{"formula": "bare Rh(111)", "case": "surface Rh atom (bonded to 9 Rh, and to Cl of the adsorbate; level with the adsorbate-free surface's top heavy atom; one of 3 alike) beside intact adsorbed SiCl4, coverage 1.01 per nm²", "xc": "r²SCAN ΔSCF on r²SCAN+rVV10 geometries", "remark": "its lab check passed, but had no case like this; at best metastable, as a reacted form is lower", "Fermi-referenced Rh 3d5/2 XPS binding energy calibrated to a single measured peak [eV]": 306.78, "Rh 3d5/2 chemical shift referenced to the substrate's own Rh 3d5/2 line [eV]": -0.44, "Rh 3d5/2 initial-state shift vs. the substrate line [eV]": -0.48, "final-state relaxation term in BE(Rh 3d5/2) − BE(substrate Rh 3d5/2) [eV]": 0.04}